HSE06 on r²SCAN geometries predicts that an O atom (bonded to 2 In and 1 Ga; 3.48 Å from the defect) at an O vacancy holding one H (charge +1; as H on metal; the missing O was bonded to 3 In and 1 Zn; nearest metals Zn at 1.9 Å, In at 2.0 Å, In at 2.4 Å, In at 2.4 Å and Ga at 3.5 Å) in amorphous InGaZnO<sub>4</sub> (remark: such values missed their lab check; a learned potential made the glass) has an oxygen-17 quadrupolar coupling C_Q of 6.32 MHz.